DFT results

Crystal & Space group & System & Theory & Remark & Surface energy [J/m²] \\
\hline
(11-20)-oriented LiLuTe$_2$ surface & P-3m1 & 8.4 Å thick & DFT-HSE06 & - & 0.54 \\
(1 0 1)-oriented AgY$_3$Zn$_2$ surface & P4/mmm & 6.7 Å thick & r2SCAN+D3(BJ)-ATM & - & 1.56 \\
CoNi2Sn4 & C2/m & (001) surface, 5.0 Å film & DFT-PBEsol & - & 1.00 \\
(10-10)-oriented Ge$_2$Ni$_3$Pd$_3$Si surface & P-62m & 21.5 Å thick & SevenNet-0 (machine-learned potential) & - & 1.20 \\
Ga5P3As2 & Imm2 & (100) surface, 3.9 Å film & r2SCAN+D4 & doubtful: it includes the strain energy of another functional's geometry & 0.76 \\
(1 1 0)-oriented AuLa$_3$S$_6$ surface & P-1 & 14.2 Å thick & PBEsol+D3 & doubtful: it includes the strain energy of another functional's geometry & 0.81 \\
BaAu4As2 & C2/m & (100) surface, 8.0 Å film & HISS & doubtful: it includes the strain energy of another functional's geometry & 0.26 \\
Zr2Ge & I4/mmm & (100) surface, 3.9 Å film & DFT-HSE06 & doubtful: it includes the strain energy of another functional's geometry & 1.86 \\
TiRu4Ge3 & I4/mmm & (100) surface, 10.6 Å film & BEEF-vdW & doubtful: it includes the strain energy of another functional's geometry & 1.53 \\
(10-10)-oriented scandium monosulfide surface & P6$_3$/mmc & 9.2 Å thick & DFT-PBEsol & - & 1.02 \\
(1 1 0)-oriented AuPt$_3$Zn$_4$ surface & P4/mmm & 6.0 Å thick & r2SCAN+SOC & doubtful: it includes the strain energy of another functional's geometry & 1.57 \\
(0 0 1)-oriented BrLiO$_2$Po surface & P2$_1$/m & 14.4 Å thick & DFT-HSE06 & - & 0.78 \\